{"compound": "Bi₂CSc₂Ti₂", "system": "(001) surface slab, thickness t ≈ 15 Å (ordered-cell indices), Hf substitution at the outermost Sc sites", "method": "r2SCAN meta-GGA", "remark": "doubtful", "work function [eV]": 3.41}
{"compound": "Ba₃O₉ScTi₂", "space_group": "P3̄m1, #164", "system": "neutral antisite Sc on the Ti sublattice, simulation box of 30 atoms", "method": "HSE06 hybrid DFT", "density of states within about 0.4 eV of the Fermi level [states/eV per atom]": 0.302, "spin polarisation near the Fermi level [%]": -91.88, "largest spin moment on one atom [μB]": 0.315}
{"compound": "N₂Nb₃(101̄1)", "space_group": "R3̄c, #167", "system": "8.7 Å thin film", "method": "GGA-PBEsol", "surface energy [J/m²]": 2.70}
{"compound": "Mg₄O₇Zn₃", "space_group": "R3, #146", "system": "neutral vacant O site (site 1 of 3), 28-atom simulation cell, with respect to the elemental phases", "method": "HSE06 hybrid DFT", "remark": "doubtful: it includes the strain energy of another functional's geometry", "formation energy [eV]": 5.75}
{"compound": "Pd₂Sc₂Sn", "space_group": "P4/mbm, #127", "method": "GGA-PBEsol", "density of states within about 0.2 eV of the Fermi level [states/eV per atom]": 0.528, "shear modulus (Hill average) [GPa]": 38.73, "Young's modulus (Hill average) [GPa]": 104.4, "elastic constant C11 [GPa]": 170.4, "elastic constant C12 [GPa]": 89.88, "elastic constant C13 [GPa]": 93.61}
{"compound": "Cu2O", "space_group": "Pn-3m", "system": "As substituting for Cu, 1 in 16", "method": "HSE06 hybrid DFT", "calculated widest gap near the Fermi level [eV]": 0.433, "calculated gap between filled and empty levels [eV]": 0.433, "net spin moment of the cell [μB]": 1.998, "largest spin moment on one atom [μB]": 0.494, "measured": "undoped Cu2O (Pn-3m): band gap 2.0 eV (bulk)"}
{"compound": "InB2P2As", "space_group": "P3m1", "system": "(11-20) surface, 3.5 Å film", "method": "r2SCAN meta-GGA", "ionization potential [eV]": 5.69}
{"compound": "C15 LaRh2", "space_group": "Fd-3m", "method": "rev-vdW-DF2", "density of states within about 0.4 eV of the Fermi level [states/eV per atom]": 0.742}
{"compound": "Ag₂F₅H₂(100)", "space_group": "Immm, #71", "system": "7.1 Å thin film", "method": "HSE06 hybrid DFT", "electron affinity [eV]": 6.70}
{"compound": "Y2Cu2O5", "space_group": "C2/m", "system": "(100) surface, 17.2 Å film", "method": "GGA-PBEsol", "density of states within about 0.2 eV of the Fermi level [states/eV per atom]": 0.306}
{"compound": "Al₃Co₄Ge", "space_group": "Pmmm, #47", "system": "Fe replacing Co (next to 8 Al), 1/16 substitution", "method": "r2SCAN meta-GGA", "remark": "doubtful", "substitution energy [eV]": 0.61}
{"compound": "B₂GeMnO₆", "space_group": "R3̄, #148", "system": "neutral vacant Mn site, simulation box of 40 atoms", "method": "r2SCAN meta-GGA", "mean outward shift of the defect site's first shell of neighbours [Å]": 0.100, "largest shift of a host atom [Å]": 0.184}
{"compound": "Co₃CuNbTa", "space_group": "Amm2, #38", "system": "W replacing Ta, 1/6 substitution", "method": "r²SCAN+SOC", "remark": "doubtful: it includes the strain energy of another functional's geometry", "substitution energy [eV]": 0.69}
{"compound": "Zr5Ir3", "space_group": "P63/mcm", "system": "Au substituting for Ir, 8.33% Au", "method": "HSE06 hybrid DFT", "density of states within about 0.4 eV of the Fermi level [states/eV per atom]": 0.703}
{"compound": "C₂OZr₃(010)", "space_group": "C2/m, #12", "system": "9.8 Å thin film", "method": "GGA-PBEsol", "density of states within about 0.2 eV of the Fermi level [states/eV per atom]": 0.413}
{"compound": "Ga₂I₆Sn", "space_group": "R3, #146", "system": "atomically thin sheet, layer count 2", "method": "r²SCAN+D3(BJ)", "calculated smallest direct gap [eV]": 2.487}